DFT (r2SCAN) run on Ag5MgCa in I-4m2, (100) surface, 3.5 Å thick finished: mean nearest-neighbour distance = 2.779 angstrom, film thickness t from the outermost nuclear positions = 2.704 angstrom, minimum interatomic distance = 2.661 angstrom